We ran r2SCAN meta-GGA on wurtzite BeO (P63mc) (+1% uniaxial strain along [11-20]) and found that its energy difference ΔE with respect to the unstrained lattice is 0.774 meV atom⁻¹ and its uniaxial stress (+ tensile, − compressive) is 4.007 GPa.
We ran N12 on rhombohedral In3Ga2P4Sb (R3m, rhombohedral) (+0.8% biaxial strain in the (0001) plane) and found that its energy difference ΔE with respect to the unstrained lattice is 1.245 meV atom⁻¹ and its average in-plane stress (σ_xx + σ_yy)/2 (tensile > 0) is 1.083 GPa.
We ran DFT (PBEsol) on Sn5S2Te3 (Cm) (+2% biaxial strain in the (001) plane, other dimensions held) and found that its energy difference ΔE with respect to the unstrained lattice is 5.908 meV atom⁻¹ and its average in-plane stress (σ_xx + σ_yy)/2 (tensile > 0) is 1.619 GPa.
When Zn3S2Te (I-4m2) (-1.5% uniaxial strain along [001], other dimensions held) is calculated with r2SCAN-L, the energy difference ΔE with respect to the unstrained lattice is 3.299 meV atom⁻¹ and the uniaxial stress (+ tensile, − compressive) is -1.363 GPa.